Computed values

MACE-MPA-0+D3(BJ) (machine-learned potential) gives AsCl₃ [P2₁2₁2₁] a minimum optical phonon frequency ω_min at the Γ point (imaginary modes negative) of 23.17 cm^-1.